Simulation summary

At the HSE06 on r²SCAN geometries level, a Ga atom (bonded to 4 O; to 5 O without the defect; 1.45 Å from the defect) at an O vacancy (charge 0; the missing O was bonded to 3 Ga; nearest metals Ga at 1.4 Å, Ga at 2.2 Å, Ga at 2.8 Å, Zn at 3.3 Å and Ga at 3.3 Å) in Ga-Zn-O in the amorphous phase (Ga:Zn at. ratio 2:1) (remark: such values missed their lab check; a learned potential made the glass) shows a quadrupole coupling C_Q of ⁷¹Ga of 12.2 MHz. At the LAK on r²SCAN geometries level, a Ga atom (neighbours O at 1.83, 1.90, 1.94, 1.99 and 2.05 Å; nearest metal Ga at 2.89 Å; 2.41 Å from the defect) at interstitial H (charge +1; as a hydroxyl; nearest metals Ga at 2.4 Å, Ga at 2.4 Å, Ga at 2.8 Å, Zn at 3.0 Å and Ga at 3.1 Å) in non-crystalline In–Ga–Zn oxide with [In]:[Ga]:[Zn] = 1:4:1 (remark: such values missed their lab check; a learned potential made the glass) shows a quadrupole coupling C_Q of ⁷¹Ga of 21.9 MHz and a field-gradient asymmetry η of 0.60. According to r2SCAN meta-GGA, a Ga atom (bonded to 5 O; 3.68 Å from the defect) at an O vacancy (charge +2; the missing O was bonded to 3 Ga; nearest metals Ga at 2.4 Å, Ga at 2.5 Å, Ga at 2.7 Å, Ga at 3.1 Å and Ga at 3.7 Å) in amorphous Ga2O3 (remark: such values missed their lab check; a learned potential made the glass; includes a lasting rearrangement of the glass) has a quadrupole coupling C_Q of ⁷¹Ga of 7.4 MHz and a field-gradient asymmetry η of 0.80. At the LAK on r²SCAN geometries level, a Ga atom (bonded to 4 O; 2.62 Å from the defect) at interstitial H (charge -1; as H on metal; nearest metals Ga at 1.6 Å, Ga at 1.9 Å, Ga at 2.6 Å, Ga at 2.9 Å and Ga at 3.0 Å) in amorphous In-Ga oxide (In:Ga = 1:5) (remark: such values missed their lab check; a learned potential made the glass; usually not the lowest form at this charge) shows a quadrupole coupling C_Q of ⁷¹Ga of -12.5 MHz.